Computed values

[rev-vdW-DF2//r2SCAN+rVV10] bare Ru(0001) slab, reaction C6H18NSi2* + H2 → SiMe3(NHSiMe3) + H* at a full inhibitor layer of hexamethyldisilazane (bound by SiMe3(NHSiMe3) → Si2C6H18N* + ½ H2; 1.9 per nm²), simulation cell cross-section 1.57 nm² (remark: r2SCAN+rVV10 missed its lab check on layers' densities and losses; a barrierless path may exist; a higher saddle may lie on the way): ΔE‡ relative to the separated reactants = 0.20 eV, largest barrier from any local minimum along the path = 1.20 eV
[rev-vdW-DF2//r2SCAN+rVV10] amorphous HfO2 with 6.7 F per nm², reaction F* + Hf(MeCp)2Me(OMe) → Me* + Hf(MeCp)2F(OMe) (Hf(MeCp)2Me(OMe) = methoxo(methyl)bis(methylcyclopentadienyl)hafnium), 1.19 nm² cell (remark: r2SCAN+rVV10 missed its lab check on barriers; a lower path may exist; one patch of a glass that a learned potential made; the slab has a lower form): barrier height measured from the adsorbed state = 1.49 eV, ΔE‡ relative to the separated reactants = -0.09 eV
[transition-state theory on r2SCAN+rVV10] clean TiN (100) facet, bis(ethylcyclopentadienyl)ruthenium adsorbed on a full inhibitor layer of butanoic acid (bound by nPrCOOH → C4H7O2* + ½ H2; 5.6 per nm²), less one molecule per cell,, simulation cell cross-section 1.78 nm² (remark: not checked against measurements; with estimated vibrations): activation energy of non-dissociative desorption at 250 °C (Arrhenius) = 0.64 eV, log10 of the attempt frequency for molecular desorption in s⁻¹ at 250 °C = 18.2, lg(k_des/s⁻¹), molecular desorption, T = 150 °C = 10.6, lg(k_des/s⁻¹), molecular desorption, T = 250 °C = 12.1, lg(k_des/s⁻¹), molecular desorption, T = 350 °C = 13.1
[transition-state theory on r2SCAN+rVV10] dehydrated a-SiO2 (1.4 free OH nm⁻², strained and exposed Si), reaction Ru(EtCp)2 → RuC14H17* + H* (Ru(EtCp)2 = bis(ethylcyclopentadienyl)ruthenium) at a full inhibitor layer of aniline (bound by aniline → C6H6N* + H*; 1.4 per nm²), less one molecule per cell,, 1.45 nm² periodic slab, gas held at 10 Pa (remark: not checked against measurements; an unconfirmed saddle; one patch of a glass that a learned potential made; the slab has a lower form; with estimated vibrations): log10 kr (reverse reaction, kr in s⁻¹) at 250 °C = -3.5, log10 of the reaction probability at 250 °C = -4.4
[transition-state theory on optB88-vdW//r2SCAN+rVV10] Co(0001), with a full layer of H in fcc hollows, MoO2Cl2 adsorbed, 0.84 nm² cell, gas at 10 Pa (remark: not checked against measurements; another reaction may be faster): log10 θeq of the intact molecule at 250 °C, neglecting reactions = -8.1
[optB88-vdW//r2SCAN+rVV10] bare Cu(110) slab, HfCl4 adsorbed on a full inhibitor layer of aniline (bound by aniline → C6H6N* + ½ H2; 3.7 per nm²), simulation cell cross-section 1.08 nm² (remark: not checked against measurements): molecular ΔE_ads (negative for binding) = -0.67 eV
[rev-vdW-DF2//r2SCAN+rVV10] a-Al2O3 at 7.2 OH nm⁻² with surface-bound O-Ru(EtCp)* from the Ru(EtCp)(pyrrolyl) + O-H* ligand-exchange step with pyrrole elimination, H2 adsorbed, simulation cell cross-section 1.11 nm² (remark: not checked against measurements; one patch of a glass that a learned potential made; the precursor's own reaction is doubtful; the reference surface relaxed to a lower form; the slab has a lower form): molecular ΔE_ads (negative for binding) = -0.19 eV
[optB88-vdW//r2SCAN+rVV10] W(110)-(2×1)-O (0.5 ML, threefold hollow sites), reaction Ru(EtCp)2 → C14H17Ru* + H* (by C-H scission, on the surface's metal atoms; Ru(EtCp)2 = bis(ethylcyclopentadienyl)ruthenium) at a full inhibitor layer of butanethiol (bound by BuSH → C4H9S* + ½ H2; 5.3 per nm²), simulation cell cross-section 1.70 nm² (remark: not checked against measurements; from a constrained structure, not a true saddle): ΔE‡ relative to the separated reactants = 5.73 eV, barrier height measured from the adsorbed state = 6.55 eV, shift of the transition-state energy by the inhibitor, inhibited less uninhibited surface, each at its best site = 6.13 eV
[r2SCAN+rVV10] bare Mo(110), reaction CoCp2 → C10H9Co* + H* (by C-H scission; CoCp2 = bis(cyclopentadienyl)cobalt), 1.12 nm² cell (remark: crowded by its periodic images): C–H separation at the saddle point for the bond that breaks = 1.58 Å, lower bound on ν_imag of the transition state = 995 cm^-1, zero-point correction to the TS energy referenced to the separated reactants = -0.28 eV
[optB88-vdW//r2SCAN+rVV10] amorphous MoO3 with 4.1 OH per nm² (a model of molybdenum's native oxide), reaction [C2H5O]* + HfCl4 → Cl* + [C2H5O]HfCl3 at a full inhibitor layer of ethanol (bound by EtOH + OH* → C2H5O* + H2O; 3.4 per nm²), 1.46 nm² cell (remark: not checked against measurements; one patch of a glass that a learned potential made): energy of the adsorbed products relative to the separated reactants = -1.01 eV, energy of the separated products relative to the separated reactants = 0.13 eV
[optB88-vdW//r2SCAN+rVV10] a-Si3N4 surface bearing 4.3 NH2 groups and 4.3 NH groups per nm², reaction Ru(tmm)(CO)3 → Ru(tmm)(CO)2* + CO (Ru(tmm)(CO)3 = tricarbonyl(trimethylenemethane)ruthenium) at a full inhibitor layer of octylphosphonic acid (bound by OctPO3H2 + NH2* → PC8H18O3* + NH3; 4.3 per nm²), less one molecule per cell,, simulation cell cross-section 1.16 nm² (remark: not checked against measurements; a lower path may exist; a structure isn't fully relaxed; energies may be too low, as the slab itself rearranged; from a constrained structure, not a true saddle; its edge-sharing tetrahedra may be unusually reactive; one patch of a glass that a learned potential made; the reference layer relaxed to a lower form; the slab has a lower form): ΔE‡ relative to the separated reactants = 6.04 eV, barrier height measured from the adsorbed state = 6.98 eV, shift of the transition-state energy by the inhibitor, inhibited less uninhibited surface, each at its best site = 5.33 eV
[transition-state theory on optB88-vdW//r2SCAN+rVV10] Si0.5Ge0.5(100)-(2×1) slab with one Cl adsorbed on each atom of the surface dimers, reaction Cl* + Si3H8 → H* + SiH(SiH3)2Cl, 1.22 nm² periodic slab, gas held at 10 Pa (remark: r2SCAN+rVV10 missed its lab check on sticking probabilities; one random arrangement of the alloy): log10 of the site-normalized net reaction rate in s⁻¹ at 150 °C, with competing channels neglected = -12.5, log10 of the site-normalized net reaction rate in s⁻¹ at 250 °C, with competing channels neglected = -10.3, log10 of the site-normalized net reaction rate in s⁻¹ at 350 °C, with competing channels neglected = -8.9, log10 of the site-normalized net reaction rate in s⁻¹ at 450 °C, with competing channels neglected = -7.8
[rev-vdW-DF2//r2SCAN+rVV10] non-crystalline RuO2 skin on Ru(0001) carrying 3.8 OH groups per nm² (native oxide of ruthenium, modelled), trimethylaluminium adsorbed, simulation cell cross-section 1.57 nm² (remark: not checked against measurements; a lower, reacted state exists; includes a change of the surface's moments; includes a rearrangement of the surface; its electronic state is in doubt; one patch of a glass that a learned potential made): molecular ΔE_ads (negative for binding) = -1.74 eV
[r2SCAN+rVV10] bare Ir(111) slab, reaction Ru(EtCp)2 → C14H17Ru* + H* (by C-H scission; Ru(EtCp)2 = bis(ethylcyclopentadienyl)ruthenium), simulation cell cross-section 1.02 nm² (remark: crowded by its periodic images): C–H separation at the saddle point for the bond that breaks = 1.46 Å, lower bound on ν_imag of the transition state = 739 cm^-1, zero-point correction to the TS energy referenced to the separated reactants = -0.27 eV
[transition-state theory on ωB97M-V//r2SCAN+rVV10] a-WO3 with 4.1 OH/nm² (W native oxide model), reaction C5H13O2Si* + H2O → C5H14O3Si + H* at a full inhibitor layer of trimethoxy(propyl)silane (bound by Si(nPr)(OMe)3 + H* → SiC5H13O2* + CH4O; 2.0 per nm²), 1.46 nm² periodic slab, gas held at 10 Pa (remark: r2SCAN+rVV10 missed its lab check on layers' densities and losses; one patch of a glass that a learned potential made): Arrhenius activation energy of the reaction from the adsorbed state at 250 °C = 0.94 eV, log10(k/s⁻¹) from the adsorbed state at 250 °C = 1.5, log10 kr (reverse reaction, kr in s⁻¹) at 250 °C = 3.2, Arrhenius activation energy of the gaseous product's desorption step, 250 °C = 1.12 eV, common logarithm of k_des in s⁻¹ for the volatile product at 250 °C = 8.7, log10 of the reaction probability at 250 °C = -11.4
[rev-vdW-DF2//r2SCAN+rVV10] bare Rh(111) slab, reaction Ru(EtCp)2 → C14H17Ru* + H* (by C-H scission; Ru(EtCp)2 = bis(ethylcyclopentadienyl)ruthenium) at a full inhibitor layer of butanethiol (bound by BuSH → C4H9S* + ½ H2; 7.0 per nm²), simulation cell cross-section 0.99 nm² (remark: not checked against measurements; a surface atom is drawn up, over an unknown barrier; from a constrained structure, not a true saddle; its electronic state is in doubt; r2SCAN+rVV10's magnetism here may be an artefact): ΔE‡ relative to the separated reactants = 4.79 eV, barrier height measured from the adsorbed state = 5.32 eV, shift of the transition-state energy by the inhibitor, inhibited less uninhibited surface, each at its best site = 6.22 eV